- CaYNi8C2 (P6/mmm): r²SCAN rigidity modulus 60.3 GPa, modulus of elasticity 161 GPa, Poisson's ratio 0.34, ρ 7.22 g cm⁻³, modulus of hydrostatic compression 167 GPa, universal anisotropy factor A_U 0.58
- V3Rh (Immm, #71): r²SCAN ħω_p 3.92 eV, v_F,rms 3.13 ×10⁵ m/s, ρ_0 × λ 11.3 ×10⁻¹⁶ Ω m², smallest principal plasma frequency 3.47 eV, ħω_p (max) 4.19 eV, figure of merit ρλ along the optimal transport axis 9.69 ×10⁻¹⁶ Ω m²
- C12H16AuS8 (P1, #1): r2SCAN+rVV10 interband part of Im ε(ω) at a photon energy of 0.5 eV 4.3, interband part of Im ε(ω) at a photon energy of 0.75 eV 1.2, interband part of Im ε(ω) at a photon energy of 1 eV 0.34, interband part of Im ε(ω) at a photon energy of 1.25 eV 0.15, interband part of Im ε(ω) at a photon energy of 1.5 eV 0.33, interband part of Im ε(ω) at a photon energy of 2 eV 0.13
- C6H14O6 (P2_1, #4): r2SCAN+rVV10 elastic modulus c11 51.4 GPa, elastic modulus c12 21.9 GPa, elastic modulus c13 15.1 GPa, elastic modulus c22 50.9 GPa, elastic modulus c23 8.6 GPa, elastic modulus c33 32.0 GPa
- TlDyP2Se6 (P2_1, #4): r2SCAN+rVV10 V/N 25.8 Å³ per atom
- Ag2PHSe4 (P1, #1): r2SCAN shifted to the HSE06 gap theoretical offset of the absorption onset above the band gap 0.40 eV, photon energy at which the direct absorption coefficient reaches 10 μm⁻¹ 2.73 eV, direct optical absorption coefficient α at λ = 589 nm 0.16 per μm, theoretical maximum power conversion efficiency of a 0.5 μm thick solar cell from direct absorption 14.6 %
- NaTiSnCl6 (C2/c, #15): r2SCAN+U+rVV10 formation energy per atom -1.66 eV atom⁻¹
- C22H14Br2O2 (P-1, #2): r2SCAN+rVV10 number of 2p electrons per carbon atom in filled states 2.7, C 2p-band center vs. VBM (occupied states) -5.49 eV, number of 1s electrons per hydrogen atom in filled states 0.7, H 1s-band center vs. VBM (occupied states) -6.21 eV, number of 2p electrons per oxygen atom in filled states 4.4, O 2p-band center vs. VBM (occupied states) -4.78 eV
- ScAlSi2 (I-4m2, #119): r²SCAN ħω_p 4.16 eV, v_F,rms 5.19 ×10⁵ m/s, ρ_0 × λ 16.4 ×10⁻¹⁶ Ω m², smallest principal plasma frequency 3.91 eV, ħω_p (max) 4.61 eV, figure of merit ρλ along the optimal transport axis 12.2 ×10⁻¹⁶ Ω m²
- C7H14Cl2O3 (Pmn2_1, #31): r2SCAN+rVV10 V/N 9.6 Å³ per atom
- Sr2Ru7O18 (P-1, #2): HSE theoretical electronic band gap 1.09 eV
- Y10PtIn3 (P6_3/mmc, #194): r²SCAN number of 4d electrons per yttrium atom in filled states 2.0, E_F-referenced center of mass of the occupied Y 4d partial DOS -1.37 eV, number of 5d electrons per platinum atom in filled states 8.9, E_F-referenced center of mass of the occupied Pt 5d partial DOS -3.99 eV, number of 5s electrons per indium atom in filled states 1.2, E_F-referenced center of mass of the occupied In 5s partial DOS -5.78 eV